Relaxed structures from a DFT study of the Te vacancy at the Cd core of the 30° Shockley partial in CdTe (F-43m)

They can include metastable forms and reference structures, such as a clean host or a free molecule. Learned potentials proposed many of the starting structures, and made any amorphous part.

The defect in the perfect supercell (Cd288Te287, charge +1), relaxed in r2SCAN:
575
Lattice="24.0947 -22.7167 0 24.0947 22.7167 0 0 0 18.5481" pbc="T T T"
Te 24.094 -19.877 0.001
Cd 26.775 -18.932 0.001
Te 18.739 -16.077 0.001
Te 26.766 -16.093 0.001
Cd 29.443 -15.154 0.002
Cd 21.419 -15.134 0.001
Te 13.386 -12.296 -0.001
Te 21.412 -12.299 0
Te 29.435 -12.311 0.002
Cd 24.088 -11.357 0.001
Cd 32.107 -11.38 0.008
Cd 16.062 -11.348 0
Te 16.061 -8.513 0
Te 24.087 -8.519 0
Te 32.104 -8.531 0.002
Cd 10.711 -7.567 0
Cd 18.736 -7.568 0
Cd 26.758 -7.574 0.001
Te 10.71 -4.729 0
Te 18.736 -4.73 0
Te 26.758 -4.736 0
Cd 5.364 -3.785 -0.001
Cd 13.386 -3.784 -0.001
Cd 21.411 -3.786 0.001
Cd 29.42 -3.78 0.002
Te 5.356 -0.947 0
Te 13.385 -0.944 -0.001
Te 21.415 -0.947 0
Te 29.434 -0.946 0.003
Cd 0.013 0.004 -0.001
Cd 8.035 -0.001 0
Cd 16.062 -0.002 0
Cd 24.089 -0.001 0
Cd 32.091 0.024 0.031
Te 8.031 2.839 0
Te 16.063 2.839 0
Te 24.095 2.837 0
Te 32.122 2.852 0.003
Te 40.159 2.858 0.001
Cd 10.709 3.778 0.001
Cd 18.741 3.777 -0.002
Cd 26.768 3.786 0.002
Cd 34.79 3.81 0.002
Cd 42.843 3.81 0.008
Te 10.708 6.623 0.002
Te 26.775 6.624 0.001
Te 34.803 6.64 -0.001
Cd 13.385 7.557 -0.001
Cd 21.426 7.553 0.003
Cd 29.45 7.575 0.001
Cd 37.479 7.587 0.001
Te 21.431 10.398 0.005
Te 29.454 10.412 0
Cd 16.085 11.3 0.033
Cd 24.111 11.347 -0.001
Cd 32.129 11.364 0.001
Te 24.112 14.19 0.006
Te 32.129 14.201 0
Cd 26.793 15.142 0.003
Cd 21.482 18.93 0.034
Cd 34.773 -7.625 0.069
Te 42.867 -4.766 0.063
Cd 40.197 0.038 0.066
Te 16.102 14.181 0.058
Cd 37.12 -3.543 0.606
Cd 22.768 -18.917 2.32
Te 22.754 -16.084 2.319
Te 30.781 -16.096 2.319
Cd 17.403 -15.127 2.322
Cd 25.433 -15.143 2.32
Te 17.399 -12.294 2.319
Te 25.424 -12.305 2.319
Te 33.453 -12.318 2.321
Cd 20.077 -11.351 2.32
Cd 28.098 -11.366 2.322
Cd 12.047 -11.349 2.318
Te 12.047 -8.513 2.318
Te 20.074 -8.514 2.318
Te 28.096 -8.525 2.319
Cd 14.724 -7.566 2.318
Cd 22.748 -7.57 2.318
Cd 30.764 -7.585 2.329
Te 6.696 -4.731 2.317
Te 14.723 -4.729 2.318
Te 22.75 -4.733 2.319
Te 30.75 -4.743 2.324
Cd 9.374 -3.784 2.318
Cd 17.399 -3.784 2.318
Cd 25.422 -3.785 2.321
Te 1.341 -0.946 2.318
Te 9.371 -0.946 2.318
Te 17.401 -0.945 2.318
Te 25.427 -0.948 2.32
Te 33.47 -0.95 2.317
Cd 4.023 0.001 2.318
Cd 12.048 -0.003 2.318
Cd 20.076 -0.003 2.318
Cd 28.095 0.004 2.325
Cd 44.223 0.028 2.327
Cd 36.121 0.064 2.348
Te 4.015 2.839 2.319
Te 12.046 2.838 2.319
Te 20.08 2.837 2.317
Te 28.11 2.839 2.32
Te 36.139 2.878 2.324
Te 44.179 2.855 2.321
Cd 6.693 3.779 2.319
Cd 14.723 3.777 2.318
Cd 22.756 3.778 2.319
Cd 30.779 3.797 2.325
Cd 38.823 3.813 2.327
Te 14.724 6.622 2.318
Te 22.762 6.619 2.321
Te 30.789 6.63 2.32
Te 38.82 6.642 2.319
Cd 17.407 7.539 2.323
Cd 9.362 7.553 2.321
Cd 25.438 7.567 2.319
Cd 33.463 7.582 2.32
Te 17.42 10.388 2.339
Te 25.441 10.407 2.319
Te 33.467 10.417 2.318
Cd 12.038 11.303 2.326
Cd 20.099 11.337 2.323
Cd 28.119 11.356 2.319
Te 20.094 14.186 2.327
Te 28.12 14.195 2.321
Cd 22.781 15.131 2.323
Cd 30.797 15.148 2.319
Te 22.785 17.973 2.34
Cd 25.467 18.936 2.323
Te 36.12 -8.556 2.353
Cd 38.77 -7.624 2.361
Te 38.866 -4.763 2.363
Cd 33.397 -3.787 2.35
Cd 41.532 -3.72 2.363
Te 41.524 -0.913 2.354
Te 24.097 -19.874 4.637
Cd 26.777 -18.929 4.638
Te 18.739 -16.082 4.638
Te 26.768 -16.091 4.638
Cd 29.445 -15.151 4.638
Cd 21.418 -15.136 4.638
Te 13.385 -12.295 4.637
Te 21.412 -12.301 4.638
Te 29.441 -12.309 4.638
Cd 24.088 -11.357 4.638
Cd 32.114 -11.372 4.642
Cd 16.061 -11.348 4.638
Te 16.061 -8.512 4.637
Te 24.085 -8.519 4.637
Te 32.111 -8.527 4.642
Cd 10.712 -7.567 4.637
Cd 18.736 -7.567 4.637
Cd 26.757 -7.574 4.638
Te 10.71 -4.73 4.636
Te 18.735 -4.73 4.637
Te 26.76 -4.735 4.64
Te 34.805 -4.733 4.632
Te 42.852 -4.74 4.643
Cd 5.368 -3.784 4.638
Cd 13.387 -3.784 4.636
Cd 21.41 -3.786 4.636
Te 5.357 -0.946 4.636
Te 13.385 -0.945 4.637
Te 21.415 -0.947 4.637
Te 29.448 -0.946 4.637
Te 37.481 -0.947 4.633
Te 45.526 -0.944 4.644
Cd 0.02 0.007 4.64
Cd 8.036 -0.002 4.636
Cd 16.062 -0.003 4.636
Cd 24.088 -0.002 4.639
Cd 32.118 0.005 4.64
Te 8.03 2.838 4.637
Te 16.063 2.838 4.636
Te 24.096 2.837 4.638
Te 32.126 2.839 4.637
Te 40.159 2.856 4.641
Cd 10.708 3.777 4.638
Cd 18.742 3.772 4.638
Cd 26.769 3.786 4.638
Cd 42.842 3.802 4.641
Te 10.707 6.62 4.638
Te 18.747 6.615 4.641
Te 26.776 6.623 4.637
Te 34.803 6.638 4.64
Cd 13.385 7.551 4.64
Cd 21.424 7.56 4.638
Cd 29.45 7.574 4.639
Cd 37.478 7.588 4.638
Te 13.388 10.398 4.643
Te 21.429 10.404 4.641
Te 29.454 10.411 4.637
Cd 16.063 11.334 4.644
Cd 24.109 11.348 4.639
Cd 32.129 11.364 4.636
Te 16.074 14.184 4.641
Te 24.107 14.189 4.641
Te 32.13 14.201 4.637
Cd 18.753 15.134 4.642
Cd 26.786 15.142 4.638
Te 26.784 17.981 4.641
Cd 21.441 18.938 4.645
Cd 34.772 -7.573 4.666
Cd 29.425 -3.781 4.653
Cd 37.478 -3.784 4.682
Cd 40.148 0.03 4.667
Cd 34.791 3.807 4.652
Cd 22.765 -18.922 6.955
Te 22.754 -16.087 6.955
Te 30.784 -16.094 6.956
Cd 17.402 -15.131 6.955
Cd 25.432 -15.143 6.956
Te 17.399 -12.297 6.955
Te 25.427 -12.305 6.956
Te 33.459 -12.314 6.956
Cd 20.075 -11.351 6.956
Cd 28.101 -11.364 6.956
Cd 12.047 -11.349 6.955
Te 12.048 -8.513 6.956
Te 20.073 -8.515 6.955
Te 28.096 -8.523 6.956
Te 36.141 -8.531 6.956
Cd 14.724 -7.566 6.956
Cd 22.748 -7.571 6.955
Cd 30.762 -7.576 6.956
Cd 38.815 -7.596 6.954
Te 38.844 -4.751 6.957
Te 6.7 -4.732 6.956
Te 14.722 -4.728 6.955
Te 22.747 -4.732 6.956
Te 30.787 -4.737 6.956
Cd 9.377 -3.785 6.955
Cd 17.398 -3.784 6.955
Cd 25.417 -3.785 6.956
Cd 33.454 -3.781 6.955
Cd 41.516 -3.774 6.955
Te 1.349 -0.947 6.956
Te 9.37 -0.946 6.956
Te 17.399 -0.945 6.956
Te 25.433 -0.948 6.955
Te 33.465 -0.947 6.955
Te 41.507 -0.942 6.956
Cd 4.029 0.002 6.956
Cd 12.048 -0.003 6.955
Cd 20.076 -0.006 6.955
Cd 28.104 0.004 6.955
Cd 36.134 0.009 6.956
Cd 44.188 0.018 6.956
Te 4.016 2.839 6.956
Te 12.047 2.837 6.956
Te 20.081 2.833 6.955
Te 28.11 2.839 6.955
Te 36.145 2.841 6.956
Te 44.178 2.848 6.956
Cd 6.694 3.782 6.956
Cd 14.725 3.772 6.956
Cd 22.756 3.78 6.955
Cd 30.782 3.788 6.955
Cd 38.814 3.812 6.955
Te 14.728 6.616 6.955
Te 22.762 6.62 6.955
Te 30.79 6.625 6.956
Te 38.818 6.641 6.955
Cd 9.366 7.558 6.956
Cd 17.405 7.555 6.955
Cd 25.438 7.566 6.955
Cd 33.46 7.587 6.956
Te 17.411 10.401 6.955
Te 25.444 10.405 6.955
Te 33.465 10.421 6.955
Cd 12.035 11.338 6.955
Cd 20.089 11.345 6.955
Cd 28.12 11.357 6.955
Te 20.088 14.191 6.955
Te 28.118 14.195 6.955
Cd 22.772 15.138 6.955
Cd 30.796 15.146 6.955
Te 22.769 17.978 6.955
Cd 25.451 18.933 6.956
Cd 34.772 -7.573 9.245
Cd 37.478 -3.784 9.233
Cd 40.147 0.03 9.245
Te 24.097 -19.874 9.274
Cd 26.777 -18.929 9.273
Te 18.739 -16.082 9.273
Te 26.768 -16.091 9.274
Cd 29.445 -15.15 9.273
Cd 21.418 -15.136 9.273
Te 13.385 -12.295 9.274
Te 21.412 -12.301 9.274
Te 29.441 -12.309 9.274
Cd 24.088 -11.357 9.273
Cd 32.114 -11.372 9.27
Cd 16.061 -11.348 9.273
Te 16.061 -8.512 9.274
Te 24.085 -8.519 9.274
Te 32.111 -8.527 9.27
Cd 10.712 -7.567 9.274
Cd 18.736 -7.567 9.274
Cd 26.757 -7.574 9.273
Te 10.71 -4.73 9.275
Te 18.735 -4.73 9.274
Te 26.76 -4.735 9.271
Te 34.804 -4.733 9.278
Te 42.852 -4.74 9.268
Cd 5.369 -3.784 9.273
Cd 13.386 -3.784 9.274
Cd 21.41 -3.786 9.275
Cd 29.425 -3.781 9.259
Te 5.357 -0.946 9.276
Te 13.385 -0.945 9.274
Te 21.415 -0.947 9.274
Te 29.448 -0.946 9.274
Te 37.48 -0.948 9.279
Te 45.526 -0.945 9.268
Cd 0.019 0.007 9.271
Cd 8.036 -0.002 9.274
Cd 16.062 -0.003 9.275
Cd 24.088 -0.002 9.271
Cd 32.118 0.005 9.27
Te 8.031 2.838 9.274
Te 16.063 2.838 9.276
Te 24.096 2.837 9.273
Te 32.126 2.84 9.274
Te 40.159 2.856 9.27
Cd 10.708 3.777 9.274
Cd 18.742 3.773 9.273
Cd 26.769 3.786 9.273
Cd 34.792 3.807 9.26
Cd 42.841 3.802 9.27
Te 10.707 6.62 9.274
Te 18.747 6.615 9.27
Te 26.776 6.623 9.274
Te 34.803 6.637 9.271
Cd 13.385 7.55 9.271
Cd 21.424 7.56 9.273
Cd 29.45 7.574 9.271
Cd 37.478 7.588 9.273
Te 13.388 10.397 9.267
Te 21.429 10.404 9.269
Te 29.454 10.411 9.273
Cd 16.063 11.333 9.266
Cd 24.109 11.348 9.272
Cd 32.129 11.364 9.275
Te 16.075 14.183 9.268
Te 24.107 14.189 9.269
Te 32.13 14.201 9.274
Cd 18.753 15.134 9.268
Cd 26.786 15.142 9.273
Te 26.785 17.981 9.27
Cd 21.441 18.938 9.266
Cd 38.77 -7.626 11.549
Cd 41.529 -3.722 11.547
Cd 22.768 -18.918 11.591
Te 22.754 -16.084 11.592
Te 30.781 -16.096 11.592
Cd 17.403 -15.127 11.589
Cd 25.433 -15.143 11.592
Te 17.399 -12.294 11.592
Te 25.424 -12.305 11.592
Te 33.453 -12.318 11.59
Cd 20.077 -11.351 11.592
Cd 28.098 -11.365 11.589
Cd 12.047 -11.349 11.593
Te 36.12 -8.556 11.558
Te 12.048 -8.513 11.593
Te 20.074 -8.514 11.592
Te 28.096 -8.525 11.592
Cd 14.724 -7.566 11.593
Cd 22.748 -7.57 11.592
Cd 30.764 -7.584 11.582
Te 38.864 -4.765 11.552
Te 6.696 -4.731 11.594
Te 14.723 -4.729 11.593
Te 22.75 -4.732 11.592
Te 30.752 -4.743 11.587
Cd 9.374 -3.785 11.593
Cd 17.398 -3.784 11.593
Cd 25.421 -3.785 11.59
Cd 33.4 -3.787 11.563
Te 1.341 -0.945 11.594
Te 9.37 -0.946 11.593
Te 17.401 -0.945 11.593
Te 25.427 -0.948 11.591
Te 33.469 -0.95 11.593
Te 41.523 -0.913 11.557
Cd 4.023 0.001 11.593
Cd 12.048 -0.003 11.593
Cd 20.076 -0.003 11.593
Cd 28.095 0.004 11.585
Cd 44.222 0.027 11.585
Cd 36.122 0.062 11.564
Te 4.014 2.839 11.592
Te 12.046 2.838 11.593
Te 20.08 2.837 11.594
Te 28.11 2.84 11.591
Te 36.139 2.877 11.588
Te 44.179 2.854 11.59
Cd 6.693 3.78 11.592
Cd 14.723 3.777 11.594
Cd 22.756 3.778 11.591
Cd 30.779 3.797 11.586
Cd 38.823 3.813 11.584
Te 14.724 6.622 11.594
Te 22.762 6.619 11.59
Te 30.789 6.631 11.591
Te 38.82 6.642 11.592
Cd 17.407 7.538 11.588
Cd 9.362 7.553 11.591
Cd 25.439 7.567 11.592
Cd 33.463 7.582 11.59
Te 17.421 10.388 11.571
Te 25.441 10.407 11.592
Te 33.467 10.417 11.592
Cd 12.038 11.302 11.585
Cd 20.099 11.337 11.588
Cd 28.119 11.356 11.592
Te 20.095 14.186 11.582
Te 28.12 14.195 11.59
Cd 22.783 15.131 11.588
Cd 30.797 15.148 11.592
Te 22.785 17.973 11.571
Cd 25.467 18.936 11.588
Cd 37.129 -3.537 13.317
Cd 34.776 -7.625 13.844
Te 42.868 -4.765 13.848
Cd 40.199 0.041 13.845
Te 16.107 14.179 13.849
Te 24.094 -19.877 13.91
Cd 26.776 -18.932 13.91
Te 18.739 -16.077 13.909
Te 26.766 -16.093 13.911
Cd 29.443 -15.153 13.91
Cd 21.419 -15.134 13.91
Te 13.386 -12.296 13.911
Te 21.412 -12.299 13.911
Te 29.436 -12.311 13.91
Cd 24.088 -11.357 13.911
Cd 32.107 -11.378 13.902
Cd 16.062 -11.348 13.911
Te 16.061 -8.513 13.911
Te 24.086 -8.519 13.911
Te 32.106 -8.529 13.909
Cd 10.712 -7.567 13.911
Cd 18.736 -7.568 13.911
Cd 26.758 -7.574 13.91
Te 34.732 -4.765 13.921
Te 10.71 -4.729 13.911
Te 18.736 -4.73 13.911
Te 26.757 -4.736 13.911
Cd 5.364 -3.785 13.912
Cd 13.386 -3.784 13.911
Cd 21.411 -3.785 13.91
Cd 29.42 -3.78 13.907
Te 5.356 -0.947 13.911
Te 13.386 -0.944 13.911
Te 21.415 -0.947 13.911
Te 29.435 -0.946 13.908
Te 37.486 -0.869 13.922
Te 45.512 -0.949 13.916
Cd 0.013 0.004 13.912
Cd 8.035 -0.001 13.911
Cd 16.062 -0.002 13.911
Cd 24.088 -0.001 13.91
Cd 32.091 0.024 13.879
Te 8.031 2.839 13.911
Te 16.064 2.839 13.911
Te 24.096 2.837 13.91
Te 32.121 2.852 13.908
Te 40.159 2.86 13.91
Cd 10.709 3.778 13.911
Cd 18.741 3.777 13.912
Cd 26.768 3.786 13.909
Cd 34.79 3.81 13.911
Cd 42.844 3.81 13.903
Te 10.708 6.623 13.91
Te 18.745 6.621 13.913
Te 26.776 6.624 13.911
Te 34.803 6.639 13.912
Cd 13.385 7.557 13.912
Cd 21.426 7.553 13.908
Cd 29.45 7.575 13.911
Cd 37.479 7.587 13.91
Te 13.389 10.411 13.916
Te 21.431 10.398 13.905
Te 29.454 10.412 13.911
Cd 16.085 11.298 13.878
Cd 24.111 11.347 13.912
Cd 32.129 11.364 13.91
Te 24.112 14.19 13.905
Te 32.13 14.201 13.911
Cd 18.818 15.092 13.93
Cd 26.794 15.143 13.908
Te 26.778 17.982 13.913
Cd 21.483 18.93 13.877
Cd 22.778 -18.912 16.23
Te 22.756 -16.08 16.23
Te 30.778 -16.099 16.23
Cd 17.402 -15.13 16.23
Cd 25.435 -15.141 16.23
Te 17.398 -12.297 16.23
Te 25.426 -12.303 16.23
Te 33.433 -12.326 16.229
Cd 20.075 -11.352 16.23
Cd 28.1 -11.364 16.23
Cd 12.048 -11.349 16.229
Te 12.048 -8.513 16.23
Te 20.073 -8.515 16.23
Te 28.099 -8.522 16.23
Te 36.063 -8.536 16.231
Cd 38.813 -8.312 16.224
Cd 14.724 -7.566 16.23
Cd 22.748 -7.571 16.229
Cd 30.766 -7.58 16.229
Te 6.697 -4.732 16.23
Te 14.723 -4.728 16.23
Te 22.747 -4.733 16.23
Te 30.764 -4.738 16.229
Cd 9.375 -3.784 16.23
Cd 17.399 -3.784 16.23
Cd 25.417 -3.785 16.23
Cd 33.394 -3.721 16.227
Cd 42.203 -3.538 16.23
Te 1.34 -0.948 16.23
Te 9.37 -0.945 16.23
Te 17.401 -0.945 16.23
Te 25.428 -0.947 16.229
Te 33.418 -0.914 16.229
Te 41.488 -0.872 16.23
Cd 4.024 -0.001 16.23
Cd 12.048 -0.002 16.229
Cd 20.077 -0.004 16.23
Cd 28.097 0.007 16.229
Cd 36.06 0.039 16.233
Cd 44.213 0.061 16.23
Te 4.012 2.837 16.23
Te 12.047 2.84 16.23
Te 20.081 2.837 16.23
Te 28.108 2.842 16.229
Te 36.14 2.859 16.23
Te 44.18 2.876 16.23
Cd 6.691 3.777 16.23
Cd 14.724 3.777 16.23
Cd 22.757 3.779 16.229
Cd 30.777 3.795 16.23
Cd 38.818 3.808 16.23
Te 14.726 6.623 16.23
Te 22.761 6.62 16.23
Te 30.789 6.629 16.23
Te 38.819 6.636 16.23
Cd 9.361 7.542 16.23
Cd 17.404 7.557 16.229
Cd 25.439 7.565 16.23
Cd 33.461 7.586 16.229
Te 17.402 10.41 16.23
Te 25.443 10.406 16.23
Te 33.466 10.42 16.229
Cd 12.004 11.299 16.23
Cd 20.097 11.303 16.229
Cd 28.121 11.357 16.229
Te 20.132 14.16 16.229
Te 28.118 14.196 16.229
Cd 22.814 15.145 16.229
Cd 30.796 15.146 16.23
Te 22.757 17.984 16.23
Cd 25.449 18.933 16.23
Te 34.725 -4.766 18.538
Te 37.486 -0.873 18.541
Te 45.512 -0.949 18.543
Te 18.745 6.621 18.546
Te 13.389 10.411 18.544
Cd 18.814 15.091 18.527
Te 26.778 17.981 18.546
